Within r²SCAN, Y replacing Sr (site 3 of 3) in Sr3Sc4O9 (R3) (1 out of 6) is found to have a total magnetic moment per cell of 1 Bohr magnetons and a largest single-site spin moment (m_max) of 0.065 Bohr magnetons.
Within r2SCAN+rVV10, Cd replacing Al in B2 PdAl (Pm-3m) (1 out of 16) (remark: doubtful: it includes the strain energy of another functional's geometry) is found to have an energy of substitution of 1.0 eV.
Within LDA, a (010) slab of CuGeSiP3 (Cm) (thickness t = 7.5 Å) (remark: doubtful: it includes the strain energy of another functional's geometry) is found to have a γ_surf of 1.0 J m-2.
CuInGaTe4 (P222) was studied in HSE (remark: doubtful: it includes the strain energy of another functional's geometry), where its mixing energy relative to CuGa2Te4 and CuIn2Te4 in the P-42m structure equals 4.467 meV per atom.
Cs2RbNa15As6 (P31m) was studied in PET-OMAD-S+D3(BJ) (machine-learned potential), where its v_t (polycrystal) equals 1.968 km s⁻¹ and its θ_D from elastic constants equals 217.1 K.
Ge replacing B (site 2 of 2) in Al2B3N5 (Imm2) (1 out of 15) was studied in LDA, where its calculated largest eigenvalue gap in the neighborhood of the Fermi level equals 2.886 eV and its calculated highest occupied to lowest unoccupied eigenvalue gap equals 0.000 eV.
TaTiCo4Al10 (C2/m) was studied in GGA-PBEsol, where its E_f equals -0.2 eV per atom.
Within PBEsol+SOC, Li replacing Al in aluminum nitride (AlN) (F-43m) (1 out of 27) is found to have a total magnetic moment per cell of 1.998 Bohr magnetons, a largest single-site spin moment (m_max) of 0.253 Bohr magnetons and a magnitude of the largest atomic orbital magnetic moment of 0.001 Bohr magnetons.